Calculated properties

crystal  space group  method  bulk modulus B0 [GPa]
Sc2Al  P6_3/mmc  r2SCAN meta-GGA  74
C19H12CoN4O4  Cc  r2SCAN+rVV10  20
Al2Se5  I4/m  r2SCAN+rVV10  30
CaYPdZn  Amm2  r2SCAN meta-GGA  57
Sr2RhAgN  P4/mmm  r2SCAN meta-GGA  69
MnRu2As  Fm-3m  r2SCAN meta-GGA  224
CaYIn2  P4/mmm  r2SCAN meta-GGA  48
Y4CPS2  P2/m  r2SCAN meta-GGA  100
AgCuInGaSe4  I-4  r2SCAN+rVV10  63
NiCu5  Cmmm  r2SCAN meta-GGA  174
GeAs2Se4  R-3m  r2SCAN+rVV10  44
YPdGa2  Cmcm  r2SCAN meta-GGA  107